## ZnTe in F-43m, interstitial H, in the growth that favours it most
r2SCAN+rVV10 with HSE06 band edges results
formation energy with Fermi level at valence band top (charge +1): 1.29 eV
formation energy with Fermi level at valence band top (charge -1): 3.33 eV

## SrPd₂P₂ in I4/mmm, Pd/Sr site exchange, charge: 0
r2SCAN results
energy to exchange two nearby atoms: 4.12 eV